Compound	Case	Functional	Electron affinity χ [eV]
CoBr2 (cobalt(II) bromide)	isolated sheet, +1.5% in-plane biaxial strain	DFT (PBEsol)	5.8
As2S3 (arsenic trisulfide)	isolated sheet	DFT (PBEsol)	3.8